Simulation summary

- AuCu3O2(0001) slab (R-3m), 11.6 Å thick film: WC valence band maximum below the vacuum level 5.25 eV
- CdPtSc2Zn2 (Amm2): DFT-PBEsol density of states within about 0.4 eV of the Fermi energy 0.746 states/eV per atom